Computed values

| Compound | Symmetry | Functional | Result |
|---|---|---|---|
| orthorhombic AgCuY2 | Amm2 | HSE06 | computed electronic band gap 0.0 eV |
| cubic AlCr3 | Pm-3n | PBEsol | average volume per atom 12 Å³ per atom |